Simulation summary

crystal	space group	theory	shear modulus (Hill average) [GPa]	Young's modulus (Hill average) [GPa]	elastic constant C11 [GPa]	elastic constant C12 [GPa]	elastic constant C13 [GPa]	elastic constant C33 [GPa]
MgAl2Te4	R-3m	PET-MAD-S 1.6+D3(BJ) (machine-learned potential)	15.65	39.99	67.67	28.17	12.57	41.53